Calculated properties

O-covered Mo(110) (0.50 ML, threefold sites, 2×1), surface Mo atom (bonded to 2 O and 10 Mo, and to Br of the adsorbate; 1.1 Å below the adsorbate-free surface's top heavy atom) beside reacted HBr (split into Br (on Mo) and H (on Mo)), adsorption density 0.89 nm⁻² by RPBE ΔSCF on r²SCAN+rVV10 geometries (remark: other products may be lower) → Mo 3d5/2 binding energy (referenced to the Fermi level, calibrated to one measured line) 228.28 eV, Mo 3d5/2 binding energy shift relative to the substrate peak 0.38 eV